Cs₂TlGaCl₆ (cesium thallium gallium chloride) in #123, in the unit cell of Cs₂TlInCl₆ by r²SCAN → computed E_g 0.00 eV